First-principles data

Task: estimate the r²SCAN+rVV10//rev-vdW-DF2 result for the reaction Rh(cyclo[CCH2CH2CHCHCH2CH2CH])(EtCp)* → Rh(EtCp)* + cyclo[CCH2CH2CHCHCH2CH2CH]* on Rh(100) (remark: the same calculation in rev-vdW-DF2 missed its lab check; an adsorbate's ring lies on the surface, and has nearly left its metal; a much lower path may exist; DFT didn't follow the whole path; the saddle is mainly another motion than the bond's breaking).
Answer: forward barrier Ea,fwd, referenced to the adsorbed reactant 1.79 eV

Task: estimate the r²SCAN+rVV10//rev-vdW-DF2 result for the bond-breaking step HCOOH* → HCOO* + hydrogen adatom on molybdenum (110) with a preadsorbed N(CH3)2 density of 4.5 nm⁻² (supercell area of 1.12 nm²) (remark: the same calculation in rev-vdW-DF2 missed its lab check on clean surfaces' barriers; the layer rearranges into a higher form than its reference, and a lower one may exist; the barrier may be too high, as the path starts above the reactants' lowest state).
Answer: forward barrier Ea,fwd, referenced to the adsorbed reactant 0.52 eV

Task: estimate the optB88-vdW//rev-vdW-DF2 result for HCOOH* → COOH* + H* on Ru(0001) precovered with 11.8 F/nm² (supercell area of 1.02 nm²) (remark: the same calculation in rev-vdW-DF2 missed its lab check on clean surfaces' barriers).
Answer: forward barrier Ea,fwd, referenced to the adsorbed reactant 1.72 eV, reverse reaction barrier with respect to separately adsorbed products 0.52 eV and change in transition-state energy from the clean surface, with both energies relative to the gas 0.83 eV

Q: What does optB88-vdW//rev-vdW-DF2 give for the reaction Ir(C2H4)(Cp)* → Ir(Cp)* + C2H4* on Ir(100) (remark: the same calculation in rev-vdW-DF2 missed its lab check; an adsorbate's ring lies on the surface, and has nearly left its metal; close to its periodic image, so may depend on the cell's size)?
A: The forward barrier Ea,fwd, referenced to the adsorbed reactant is 1.07 eV.